DFT results

the second transition state in the aqueous cleavage of the In-As bond of In(OH)2(H2O)-AsH2 (a cluster model of InAs) by water, 2 further explicit waters, in pure water, hydrolysis; at this point: In-As breaks; B3LYP-D4/C-PCM; In-As distance (bond to the leaving group): 3.490 Å; magnitude of the imaginary frequency: 62 cm-1